[ωB97M-V//ωB97X-D3(BJ)] the gas-phase ion-pair formation e⁻ + GeMe(NH2)3 → GeMe(NH2)2⁺ + NH2⁻ + e⁻ (remark: not checked against measurements): thermochemical threshold at 0 K = 8.93 eV
[rev-vdW-DF2] CH2C(C)O* fragmentation step giving CH2* + CCO* on an Ru(0001) slab (remark: not checked against measurements): ΔE_r (each adsorbed species calculated separately) = -0.27 eV
[r2SCAN] beta-gallium sesquioxide, sulfur–vacancy defect pair (S_O–v_O), O site (3 × Ga, 1.84–1.94 Å), q = 0: Bader atomic charge at a single Ga site (distance to defect centre: 1.1 Å) = 1.13 e, Bader atomic charge at a single Ga site (distance to defect centre: 2.2 Å) = 1.40 e, Bader atomic charge at a single Ga site (distance to defect centre: 2.5 Å) = 1.89 e, Bader atomic charge at a single O site (distance to defect centre: 2.6 Å) = -1.30 e, Bader atomic charge at a single O site (distance to defect centre: 3.1 Å) = -1.29 e, Bader atomic charge at a single O site (distance to defect centre: 3.2 Å) = -1.29 e
[r2SCAN on HSE06 geometries] InGaZnO4 (indium gallium zinc oxide) (P2/m), selenium atom occupying an oxygen lattice site, row-wise Ga–Zn order, spin-1/2 centre of charge +3, on the O site with bonds to 1 Ga and 3 In averaging 2.15 Å, symmetry close to C1 (remark: this charge is never the stable one): total net spin on gallium atoms = 0.01 electrons, total net spin on indium atoms = 0.04 electrons, total net spin on oxygen atoms = 0.50 electrons, total net spin on selenium atoms = 0.44 electrons, total net spin on zinc atoms = 0.00 electrons
[DD-r2SCAN] α-quartz silicon(IV) oxide, nitrogen–hydrogen defect pair (N_O–H_i), lowest-energy configuration for each charge state (remark: not checked against measurements): lowest principal value of the force dipole tensor at defect charge q = 0 (positive when it dilates the crystal) = -0.5 eV, intermediate eigenvalue of the elastic dipole tensor in charge state 0 (positive for lattice expansion) = 0.3 eV, largest principal value of the elastic dipole tensor in charge state 0 (positive for lattice expansion) = 3.6 eV
[r2SCAN+rVV10] fluorinated α-Al2O3(0001) with 10.2×10¹⁴ F/cm², top Al atom (originally bonded to 3 F and 3 O) carrying 1 PMe3, with surface reconstruction, 1.37 nm² surface cell (remark: a state may be metastable; the starting site has a lower form; the surface has many rebuilt forms, and lower ones may exist): atoms-in-molecules (AIM) Bader charge of Al = 2.56 e, total ligand charge by Bader partitioning = 0.14 e, outward shift of the Al atom = -0.02 Å, shortest Al–surface bond length = 1.79 Å, number of remaining Al–surface bonds = 5
[rev-vdW-DF2] CH2CCH* -> CHCCH* + H* on IrSi(011) with Si termination, in the b < a < c setting (remark: not checked against measurements): ΔE_r (each adsorbed species calculated separately) = 0.26 eV
[ωB97M-V//ωB97X-D3(BJ)] gas-phase dissociation BCl(NMe2) → BCl + NMe2 (remark: not checked against measurements): bond cleavage energy at 0 K = 3.56 eV
[PW6B95-D3(BJ)//ωB97X-D3(BJ)] the gas-phase insertion TiF4 + SiCl2 → Ti(SiCl2F)F3 (remark: the same calculation in ωB97M-V missed its lab check on transition metals' reaction enthalpies): enthalpy of reaction at 298 K = -82.0 kJ/mol
[transition-state theory on r2SCAN+rVV10] Ti monomer on Al(111) (remark: this method missed its lab check on barriers; only a scale, as the barrier is under 3 kT): k_hop per path along the easiest direction (T = 400 °C) = 2.8e+11 s⁻¹
[optB88-vdW//rev-vdW-DF2] Pd2B (Pnnm) (remark: not checked against measurements; counts from a falsely ferromagnetic state of an element): harmonic formation free energy at 200 °C = -0.264 eV per atom, harmonic formation free energy at 300 °C = -0.267 eV per atom, harmonic formation free energy at 400 °C = -0.271 eV per atom
[RPBE on r2SCAN geometries] Ir on Zr's site in amorphous ZrB2, mean over sites (remark: not checked against measurements; a learned potential made the glass; some hops don't start from their lowest state; some hops differ from the host atom's; sites were chosen for an easy hop of the host's atom): dopant–vacancy pair binding energy, adjacent Zr vacancy, positive if attractive = 0.18 eV, difference in vacancy-mediated diffusion activation energy from Zr self-diffusion, taken as barrier difference less vacancy binding energy = -0.19 eV
[HSE06] HfO2 (Pca21), C on O's site next to a vacancy of O, charge -1, spin 1/2, on the O site with 3 Hf at a mean 2.10 Å and the O site with 4 Hf at a mean 2.18 Å, about C1 symmetry, nucleus: O with 3 Hf at 2.03 to 2.15 Å, 3.24 Å from the atom with the most spin (remark: this charge is never the stable one; the electron may be partly the host's own): principal component of A(¹⁷O) with the smallest absolute value = -11.7 MHz, intermediate-magnitude principal value of the ¹⁷O hyperfine tensor = -11.9 MHz, ¹⁷O A-tensor eigenvalue of largest magnitude = -22.5 MHz, core correction A_1c to the ¹⁷O Fermi-contact hyperfine coupling = 2.56 MHz
[rev-vdW-DF2] loss of one N atom from adsorbed CH3N to the surface, forming CH3* and N*, on Si-terminated NiSi2(111) (remark: this method missed its lab check): E_TS − E_IS, with the adsorbed reactant as initial state = 2.06 eV
[PBEsol on rescaled r2SCAN geometries] TiSi2 (Fddd), S trapped at a vacancy of Si (remark: not checked against measurements): common logarithm of the vacancy content per matrix atom that puts half of the S in S–vacancy complexes at 100 °C = -73.9, common logarithm of the vacancy content per matrix atom that puts half of the S in S–vacancy complexes at 400 °C = -41.0, common logarithm of the vacancy content per matrix atom that puts half of the S in S–vacancy complexes at 800 °C = -25.8
[r2SCAN with semicore states] amorphous oxide with a metal composition of In:Ga:Zn = 2:2:1, O atom (bonded to 1 In and 2 Ga at 1.86 to 2.07 Å), pristine, quenched model 4 (remark: such values missed their lab check; a learned potential made the glass): oxygen-17 quadrupolar coupling C_Q = 3.75 MHz